First-principles data

bare (0001) β-Si$_3$N$_4$, surface N atom (bonded to H and 2 Si; 0.3 Å below the adsorbate-free surface's top heavy atom) beside reacted dicobalt hexacarbonyl tert-butylacetylene (split into C12H9Co2O6 (on N and Si) and H (on N)), coverage 0.67 × 10¹⁴ cm⁻²
functional: HSE06 ΔSCF on r2SCAN+rVV10 geometries
remark: its lab check passed, but had no case like this; the surface is metastable, as it has a lower form; other products may be lower
core-level N 1s binding energy (from the vacuum level of the adsorbate-free surface, calibrated to one measured line): 404.31 eV
core-level N 1s binding-energy shift (relative to the substrate's own line): 1.65 eV